DFT results

The neutral lanthanum vacancy (VLa) in CaLa2In9 (space group P4/mmm, no. 123) (24 atoms/cell) was studied in AM05, where its density of states within about 0.4 eV of the Fermi level equals 0.560 states/eV per atom.
Ba2PoMnO6 (space group Fm-3m, no. 225) was studied in GGA-PBEsol (remark: not the ground state), where its hole mass (harmonic mean over directions) equals 0.274 m_e, its shear modulus (Hill average) equals 81.38 GPa, its Young's modulus (Hill average) equals 206.9 GPa, its elastic constant C11 equals 284.3 GPa, its elastic constant C12 equals 84.01 GPa and its elastic constant C44 equals 70.82 GPa.
Within AM05, BaCaY4O8 (space group F-43m) is found to have a calculated band gap of 3.87 eV.
CaZrNi2Sb2 (space group R3m, no. 160) was studied in SevenNet-l3i5 (machine-learned potential), where its formation energy equals -0.74 eV/atom.
A neutral oxygen interstitial defect (O_i) in Ta14WMo (space group P4/mmm, no. 123) (32 atoms/cell) was studied in r²SCAN, where its largest shift of a host atom equals 0.372 Å.
Within HSE, discandium trisulfide (space group Fddd, no. 70) is found to have a lattice constant a of 7.417 Å, a lattice constant b of 10.41 Å and a lattice constant c of 22.09 Å.
Within HSE, Ba2ZnAl2 (space group Immm) (remark: doubtful: it includes the strain energy of another functional's geometry) is found to have a formation energy of -0.16 eV/atom.
Nickel-site vanadium in LaNiO3 (space group R-3c, no. 167) (1 of 8 replaced) was studied in LDA, where its spin polarisation near the Fermi level equals -20.62 %, its net spin moment of the cell equals 4.188 μB and its largest spin moment on one atom equals 0.945 μB.
a LaYRuCu(1 1 0) slab (space group F-43m, no. 216) (9.8 Å slab) was studied in HSE, where its calculated band gap equals 0.00 eV.
Within HISS, the (100) surface of Ba2InO3Cl (space group P4/nmm) (10.5 Å film) is found to have a calculated smallest direct gap of 3.932 eV.
Within OFR2, the neutral scandium vacancy (VSc) (site 2 of 2) in Sc3PdAg3O8 (space group C2/m, no. 12) (pure-element reservoirs, 30-atom supercell) (remark: doubtful: it includes the strain energy of another functional's geometry) is found to have a formation energy of 11.85 eV.
a K2PuCl6(1 1 0) slab (space group C2/m, no. 12) (5.9 Å slab) was studied in GGA-PBEsol, where its magnetic moment equals 0.44 μB/atom.
Within HSE, Ba3In2As2P2 (space group Cm, no. 8) is found to have an energy of mixing from Ba3In2As4 and Ba3In2P4 in the C2/m structure of 2.426 meV/atom.
a Ta2VFe(1 1 0) slab (space group Fm-3m, no. 225) (4.3 Å slab) was studied in HSE, where its calculated band gap equals 0.00 eV.
Within GGA-PBEsol, α″-Fe8N is found to have a spin polarisation near the Fermi level of -12.67 % and a largest spin moment on one atom of 2.740 μB. When it is measured, the ordered moment is 2.8 μB (α'', powder, for Fe, 298 K, average over Fe sites, approximate, neutron diffraction).
A neutral Ga vacancy (site 1 of 2) in In3Ga2As2Sb3 (space group Imm2) (30-atom cell) was studied in r²SCAN, where its calculated gap between filled and empty levels equals 0.000 eV.